Computed values

formula; symmetry; system; method; remark; result
RhIr2Cr; I-4m2, no. 119; neutral point defect V_Ir (site 1 of 2), 32 atoms per supercell; hybrid DFT (HSE06); -; "average DOS within approximately ±0.4 eV of the Fermi level 0.632 states/eV per atom; spin polarization ratio near the Fermi energy 26.58 %; maximum local spin moment 3.358 μ_B"
TiKF2Cl2; P4/mmm, no. 123; point defect Sr_K, substituted fraction x = 1/4; HISS; -; "average DOS within approximately ±0.4 eV of the Fermi level 0.149 states/eV per atom; spin polarization ratio near the Fermi energy 100 %; M_tot per cell 5 μ_B; maximum local spin moment 0.960 μ_B"
PdPt7; Fm-3m, no. 225; point defect Al_Pt (next to 12 Pt), substituted fraction x = 1/28; MS-B86bl; -; average DOS within approximately ±0.4 eV of the Fermi level 1.354 states/eV per atom
W3Ge; Pm-3n, no. 223; neutral point defect Ge_W, 32 atoms per supercell; hybrid DFT (HSE06); -; average DOS within approximately ±0.4 eV of the Fermi level 0.391 states/eV per atom
Fe; I4/mmm; Pb substituting for Fe, 1 in 36; DFT-PBEsol; doubtful: the cells may be in different spin or electronic states, so their differences needn't come from the stated change; "average DOS within approximately ±0.4 eV of the Fermi level 1.393 states/eV per atom; M_tot per cell 13.84 μ_B; maximum local spin moment 1.587 μ_B"
SnCu2Ca2; C2/c, no. 15; (010) facet, 8.4 Å thick; DFT (LDA); -; average DOS within approximately ±0.4 eV of the Fermi level 0.448 states/eV per atom
Mo2CaGe2C; P4/mmm, no. 123; -; DFT-PBEsol; -; average DOS within approximately ±0.4 eV of the Fermi level 0.487 states/eV per atom
Ga3Pt4Ba2Sb; C222, no. 21; point defect Ag_Pt (site 1 of 3), substituted fraction x = 1/12; DFT-PBEsol; -; average DOS within approximately ±0.4 eV of the Fermi level 0.415 states/eV per atom
Al4N2PSb; Amm2; -; DFT (LDA); -; average DOS within approximately ±0.4 eV of the Fermi level 0.210 states/eV per atom
Ni4TiP2; P42/mnm, no. 136; -; hybrid DFT (HSE06); -; average DOS within approximately ±0.4 eV of the Fermi level 0.530 states/eV per atom
Pt4S3Se4Te; P1, no. 1; point defect N_S (site 2 of 3), substituted fraction x = 1/6; rVV10; -; average DOS within approximately ±0.4 eV of the Fermi level 0.257 states/eV per atom
NiSi; Pmmn; Mg substituting for Ni, 1 in 16; OFR2; -; average DOS within approximately ±0.4 eV of the Fermi level 0.343 states/eV per atom